Calculated properties

chain-C6 adsorbed on Si-terminated IrSi(011) (axes b < a < c), chain-C6: a chain of bare carbon atoms / RPBE//rev-vdW-DF2 (remark: the same calculation in rev-vdW-DF2 missed its lab check) / ΔE_f [CH4(g)/H2(g) reference] 13.31 eV
one N atom replacing one O atom in amorphous In-Ga oxide (In:Ga atomic ratio 2:1), O site with d(O–Ga) = 1.83 Å and d(O–In) = 2.03, 2.11 Å in the defect-free cell, ε_F at CBM, μ = ½E(N2) and ½E(O2) / HSE (remark: a learned potential made the glass; not checked against measurements, and a related check on crystals missed; a single hole may be bound too weakly; one site in one model) / formation energy of the defect in the 0 charge state 4.77 eV
Sc(N(CH3)2)2 adsorbed on Al/Sc-terminated Al3Sc(111) / optB88-vdW//rev-vdW-DF2 (remark: the same calculation in rev-vdW-DF2 missed its lab check) / formation energy (reference phases: Sc(s), CH4(g), NH3(g), H2(g)) 0.88 eV
atomic Ni adsorbed on Al/Ni-terminated NiAl(110) precovered with 6.4 O per nm², slab area 0.94 × 10⁻¹⁴ cm² per cell / r²SCAN+rVV10//rev-vdW-DF2 (remark: the same calculation in rev-vdW-DF2 missed its lab check on clean surfaces; the search may have missed a lower arrangement of the layer) / formation energy relative to Ni(s) 1.28 eV / change in adsorption energy relative to the clean surface (positive = weaker binding) 0.08 eV